First-principles data

Calculations on SiF4 adsorbed on fluorinated β-Ga2O3(010), with 2.9 terminal F and 8.7 bridging F per nm² (coverage 0.73 per nm², intact) with ωB97M-V//r2SCAN+rVV10 (remark: not checked against measurements; the surface is metastable, as it has a lower form) yield an adsorption energy (negative if bound) of -0.74 eV.

With r2SCAN+rVV10, we obtain for ZnMe2 adsorbed on hydroxylated anatase TiO2(001), with 4.7 terminal OH per nm² (molecularly adsorbed at 0.78 per nm²) (remark: not checked against measurements; the real surface's reconstruction is left out) an adsorption energy (negative if bound) of -0.61 eV.

Calculations on SiH4 precursor or reactant on an unpassivated monoclinic ZrO2(001) surface (molecularly adsorbed at 0.93 per nm²) with HSE06-D3//r2SCAN+rVV10 (remark: not checked against measurements; the surface is metastable, as it has a lower form; at best metastable, as a reacted form is lower in r2SCAN+rVV10; a bond of the surface opens) yield an adsorption energy (negative if bound) of -1.76 eV.

With vdW-DF2, we obtain for C2H2/Cu(111), clean surface (molecularly adsorbed at 1.14 per nm²) (remark: the same calculation in r2SCAN+rVV10 missed its lab check) an adsorption energy (negative if bound) of -0.35 eV.

Calculations on MoO2I on O-precovered Mo(110) (6.2 O/nm²) (1.12 nm² of surface per periodic cell) with optB88-vdW//rev-vdW-DF2 (remark: the same calculation in rev-vdW-DF2 missed its lab check on clean surfaces; the layer rearranges into a higher form than its reference, and a lower one may exist) yield an adsorption energy (negative if bound) of -4.56 eV.

With RPBE-D3//r2SCAN+rVV10, we obtain for Ru(EtCp)2 adsorbed on amorphous SiO2 with 2.1 OSiMe3 and 2.1 OH per nm² (coverage 0.69 per nm², intact) (remark: not checked against measurements; one small patch, and a learned potential made the glass) an adsorption energy (negative if bound) of -0.77 eV.

With optB88-vdW//rev-vdW-DF2, we obtain for Al(CH3)2F adsorbed on Al-terminated RuAl(100) precovered with 13.0 F per nm² (1.07 nm² cell) (remark: the same calculation in rev-vdW-DF2 missed its lab check on clean surfaces; the layer rearranges into a higher form than its reference, and a lower one may exist; an adsorbed state may be short-lived) an adsorption energy (negative if bound) of 0.29 eV and a change in adsorption energy from the clean surface (positive if weaker) of 2.22 eV.

With rev-vdW-DF2, we obtain for AlMe2Cl adsorbed on bare RuO2(110) (coverage 0.85 per nm², intact) (remark: the same calculation in r2SCAN+rVV10 missed its lab check; partly dissociated, with a bond stretched by over 18%; counts from the monomer, though the vapour can be largely dimers; at best metastable, as a reacted form is lower in r2SCAN+rVV10) an adsorption energy (negative if bound) of -2.75 eV.

Calculations on adsorbed Mo(C6H6)2 on a bare β-Mo2N (001) surface (molecularly adsorbed at 0.69 per nm²) with rev-vdW-DF2 (remark: the same calculation in r2SCAN+rVV10 missed its lab check; partly dissociated, with a bond stretched by over 18%; the surface is metastable, as it has a lower form) yield an adsorption energy (negative if bound) of -3.58 eV.

Calculations on Al(CH3CH(CH2)CH3)2(iPr-amd) adsorbed on Al/Ni-terminated NiAl(110) (iPr-amd: N,N'-diisopropylacetamidinate) with optB88-vdW//rev-vdW-DF2 (remark: the same calculation in rev-vdW-DF2 missed its lab check) yield an adsorption energy (negative if bound) of -1.34 eV and a formation energy (against Al(s), CH4(g), NH3(g) and H2(g)) of 8.78 eV.

With rev-vdW-DF2//r2SCAN+rVV10, we obtain for SiH3(NMe2) adsorbed on bare wurtzite ZnO(10-10) (molecularly adsorbed at 0.75 per nm²) (remark: not checked against measurements; at best metastable, as a reacted form is lower in r2SCAN+rVV10) an adsorption energy (negative if bound) of -1.26 eV.

Calculations on Al(NMe2)3 adsorbed on Ir(111), with a quarter layer of O in fcc hollows (2×2) (molecularly adsorbed at 0.98 per nm²) with vdW-DF2 (remark: not checked against measurements; counts from the monomer, though the vapour can be largely dimers) yield an adsorption energy (negative if bound) of -2.21 eV.

Calculations on C6H6 adsorbed on Rh(111) with r2SCAN+rVV10//rev-vdW-DF2 (remark: the same calculation in rev-vdW-DF2 missed its lab check; some starts fell apart, so it may be short-lived; the slab's lower magnetic state isn't used) yield an adsorption energy (negative if bound) of -2.81 eV and a formation energy (against CH4(g) and H2(g)) of 4.46 eV.

With r2SCAN+rVV10, we obtain for AlMe2Cl adsorbed on fluorinated monoclinic HfO2(001), with 7.6 bridging F per nm² (molecularly adsorbed at 0.95 per nm²) (remark: not checked against measurements; one of several forms of this termination; counts from the monomer, though the vapour can be largely dimers; the surface is metastable, as it has a lower form) an adsorption energy (negative if bound) of -2.15 eV.

With HSE06-D3//r2SCAN+rVV10, we obtain for N2H4 adsorbed on H-terminated Si(100)-(2×1) with one H per dimer atom (molecularly adsorbed at 0.85 per nm²) (remark: not checked against measurements) an adsorption energy (negative if bound) of -0.31 eV.

Calculations on Ru(EtCp)2 adsorbed on diamond(100)-(2×1), with one H on each dimer atom (molecularly adsorbed at 0.99 per nm²) with RPBE-D3//r2SCAN+rVV10 (remark: not checked against measurements) yield an adsorption energy (negative if bound) of -0.72 eV.

With rev-vdW-DF2, we obtain for H2O adsorbed on the clean TiN(100) surface (molecularly adsorbed at 0.86 per nm²) (remark: the same calculation in r2SCAN+rVV10 missed its lab check) an adsorption energy (negative if bound) of -0.61 eV.

With r2SCAN+rVV10, we obtain for Hf(NMe2)4 adsorbed on bare hexagonal La2O3(0001) (coverage 0.83 per nm², intact) (remark: not checked against measurements) an adsorption energy (negative if bound) of -2.66 eV.

With RPA@PBEsol//r2SCAN+rVV10, we obtain for atomic H adsorbed on bare Ru(0001) (coverage 0.99 per nm²) an adsorption energy (negative if bound) of -2.91 eV.

Calculations on H2 on Ni-terminated δ-Ni2Si(100), axes b < a < c with r2SCAN+rVV10//rev-vdW-DF2 (remark: the same calculation in rev-vdW-DF2 missed its lab check) yield an adsorption energy (negative if bound) of -0.73 eV.

Calculations on XeF2 adsorbed on 4H-SiC(0001), with one H on each top Si atom (coverage 1.02 per nm², intact) with ωB97M-V//r2SCAN+rVV10 (remark: not checked against measurements; at best metastable, as a reacted form is lower in r2SCAN+rVV10) yield an adsorption energy (negative if bound) of -0.23 eV.

Calculations on H2O adsorbed on Al-terminated γ-TiAl(110) with rev-vdW-DF2 (remark: this method missed its lab check) yield an adsorption energy (negative if bound) of -0.54 eV.

Calculations on HfCl4 on InP(100) (2×2) with P dimers each bearing a single H (molecularly adsorbed at 0.72 per nm²) with HSE06-D3//r2SCAN+rVV10 (remark: not checked against measurements) yield an adsorption energy (negative if bound) of -1.55 eV.

With RPBE-D3//r2SCAN+rVV10, we obtain for the Cl adatom on β-Si3N4(0001) bearing 6.0 NH2 and 6.0 NH groups per nm² (adsorbate loading of 0.67 per nm²) (remark: not checked against measurements; a self-trapped state could be lower; the gap nearly closes, so it's sensitive to the cell and method) an adsorption energy (negative if bound) of -1.62 eV and an adsorption energy (against half a free Cl2 molecule) of -0.33 eV.